First-principles data

Q: What does DFT-PBEsol give for Cs2Rb2I3Br (Cm)?
A: The CBM effective mass is 0.34 m₀.

Q: What does DFT (r2SCAN) give for In4AlSb2P3 (Cm)?
A: The CBM effective mass is 0.07 m₀.

Q: What does DFT (r2SCAN) give for K2Li2ZrSe4 (C222)?
A: The CBM effective mass is 1.17 m₀.

Task: estimate the hybrid DFT (HSE06) result for BTaO4 (F-43m).
Answer: CBM effective mass 0.65 m₀